First-principles data

Calculations on the TiV2WN2 (010) surface in Imm2 (4.2 Å film) with r2SCAN meta-GGA yield a work function of 3.70 eV. Calculations on the (010) surface of In4AlAsSb4 in Imm2 (9.0 Å film) with DFT (PBEsol) yield an electron affinity (EA) of 3.99 eV. Calculations on a neutral S monovacancy (V_S) (next to 1 Be, 1 Cd and 2 Zn) in Be2Cd2Zn3S7 in Cm (42-atom cell) with r2SCAN meta-GGA yield a calculated largest gap near E_F of 2.463 eV and a calculated ε(lowest unoccupied) − ε(highest occupied) of 2.463 eV. Calculations on AgAu3Hg4Se3S in P1 with r2SCAN meta-GGA (remark: doubtful: it relaxed to a cell whose proportions differ from the given one's by over 8%) yield an electron effective mass of 0.26 m_e. With r2SCAN meta-GGA, we obtain for the TiMn2Ga5 (100) surface in I4/mmm (3.8 Å film) (remark: doubtful) a surface energy of 1.35 J m-2. With PBEsol+D3(BJ), we obtain for a substitutional Ga impurity at the In site (Ga_In) (site 1 of 4) in a sheet of In4Se3S (12.5% Ga) an electron affinity (EA) of 4.53 eV. With MS1, we obtain for cubic perovskite strontium metasilicate a calculated largest gap near E_F of 3.524 eV and a calculated ε(lowest unoccupied) − ε(highest occupied) of 3.524 eV. Calculations on neutral antisite Ge on the Pd sublattice (Ge_Pd) (5-fold site) in La2Pd3AgGe4 in P-4m2 (30-atom cell, from the pure elements) with PET-MAD-S 1.6 (machine-learned potential) yield a defect formation enthalpy ΔH_f of 1.13 eV. Calculations on Sn6Si3Ge in R3m with GFN1-xTB (tight binding) (remark: doubtful: it includes the strain energy of another functional's geometry) yield an alloy formation enthalpy from the R3m parent compounds Sn3Ge2 and Sn3Si2 of -24.20 meV per atom. With HSE06 hybrid DFT, we obtain for the Sr2Ca2Mg (100) surface in I4/mmm (6.2 Å film) an electronic density of states near the Fermi level (within about 0.2 eV) of 1.019 states/eV per atom. With HSE06 hybrid DFT, we obtain for the La3InSn3 (001) surface in C2/m (14.7 Å film) a calculated bandgap energy of 0.00 eV. Calculations on the Hf4VN4 (110) surface in I4/m (4.9 Å film) with PET-OMat-S (machine-learned potential) yield a surface energy of 2.40 J m-2. With DFT (PBEsol), we obtain for a substitutional Mo impurity at the Nb site (Mo_Nb) (site 1 of 2) in Ti5Nb3N8 in P-1 (1 in 6) an electronic density of states near the Fermi level (within about 0.4 eV) of 0.443 states/eV per atom. With r2SCAN meta-GGA, we obtain for the Cd3ZnS3Te (11-20) surface in P3m1 (4.1 Å film) an electron affinity (EA) of 3.35 eV. With DFT (PBEsol), we obtain for GeAs5 in C2/m an electronic density of states near the Fermi level (within about 0.4 eV) of 0.417 states/eV per atom. With HSE06 hybrid DFT, we obtain for a substitutional Ag impurity at the Cd site (Ag_Cd) (site 1 of 2) in Cd2ZnTe3 in Cc (1 in 12) a calculated largest gap near E_F of 1.578 eV and a calculated ε(lowest unoccupied) − ε(highest occupied) of 0.000 eV. Calculations on a neutral Ca monovacancy (V_Ca) in potassium calcium bromide in R-3 (30-atom cell, from the pure elements) with SevenNet-0 (machine-learned potential) yield a defect formation enthalpy ΔH_f of 6.36 eV. Calculations on the (100) surface of RuCrO4 in Cmmm (12.6 Å film) with optB86b-vdW (remark: doubtful) yield a work function of 5.73 eV. Calculations on the zinc cyanamide (110) surface in I-42d (9.3 Å film) with HSE06 hybrid DFT yield an ionisation energy of 6.94 eV. Calculations on LaAg2Sn in P63/mmc with DFT (PBEsol) (remark: without LO-TO splitting) yield a highest phonon wavenumber at q = 0 (without LO–TO splitting) of 134 cm⁻¹. With DFT-LDA, we obtain for Y4SiSbTe2 in P2/m an electronic density of states near the Fermi level (within about 0.4 eV) of 0.307 states/eV per atom. With DFT (PBEsol), we obtain for a substitutional Pd impurity at the Al site (Pd_Al) in τ-manganese aluminum (1 in 16) an energy of substitution of 0.43 eV. With PET-MAD-S 1.6 (machine-learned potential), we obtain for the (100) surface of LaPdAuGe2 in P4/nmm (4.4 Å film) a surface energy of 1.01 J m-2. With HSE06 hybrid DFT, we obtain for a substitutional Y impurity at the La site (Y_La) in La2Rh4AgSb3 in P-4m2 (1 in 8) an electronic density of states near the Fermi level (within about 0.4 eV) of 0.404 states/eV per atom.